According to PBE, Hf₂SrBaO₆ in I4̄2m, No. 121 has a unit-cell edge length a of 5.862 angstrom, a unit-cell parameter c of 8.376 angstrom, a theoretical density of 7.823 g/cc, an average distance from each atom to its closest neighbor of 2.225 angstrom and a mean interatomic distance between hafnium and its 6 nearest neighbouring atoms of 2.094 angstrom.